Calculated properties

According to r2SCAN meta-GGA, Ag2Sb3S6 (C2/m) has a CIE L* of 71, an a* coordinate in CIELAB color space of -1, a b* value of -4 and a colour coordinate C* (CIELAB) of 4.